{"formula": "monoclinic Li4MgNi3O8", "sg": "#13", "xc": "r2SCAN+U", "conduction-band density-of-states effective mass [m_e]": 1.8, "effective DOS Nc (T = 300 K) [per cm³]": 6.2e+19, "gap to the next-higher conduction band in the same spin channel [eV]": 0.00, "spin splitting between the conduction band edges [eV]": 0.42, "hole eff. mass [m_e]": 1.4, "valence band DOS mass [m_e]": 1.0}
{"formula": "orthorhombic CeMg2TiN4", "sg": "#31", "xc": "r2SCAN", "calculated minimum direct energy gap [eV]": 1.60}